Calculated properties

Ba5Zn4Al (P4/mmm); r2SCAN; interband ε2 (0.5 eV): 45; interband ε2 (0.75 eV): 34; interband ε2 (1 eV): 27; interband ε2 (1.25 eV): 16; interband ε2 (1.5 eV): 13; interband ε2 (2 eV): 14
LaPd2Ag (R-3m); r2SCAN; interband ε2 (0.5 eV): 44; interband ε2 (0.75 eV): 32; interband ε2 (1 eV): 20; interband ε2 (1.25 eV): 11; interband ε2 (1.5 eV): 10; interband ε2 (2 eV): 14
GaInCu2Pd2Hf2 (P-4m2, no. 115); r2SCAN; interband ε2 (3 eV): 9.8; interband ε2 (5 eV): 13
Sc6TeSe3S2 (C2/m, no. 12); r2SCAN; interband ε2 (3 eV): 2.6; interband ε2 (5 eV): 7.5